Calculated properties

When the aqueous reaction HCl + Hf(OH)3(NHHfF3) → HfF3Cl + Hf(OH)3(NH2) (undissociated molecules at 1 mol/L in pure water, no explicit solvent) is calculated with ωB97M-V/C-PCM//B3LYP-D4 (remark: checked against only a few measurements), the ΔG of reaction (25 °C) is -71.3 kJ/mol.